Simulation summary

compound; space group; system; method; valence band maximum below the vacuum level [eV]
triclinic RbSbBrF₃; P1̄; (001) facet, F-terminated, with Rb beneath, from the bulk band edges; hybrid DFT (HSE06); 6.69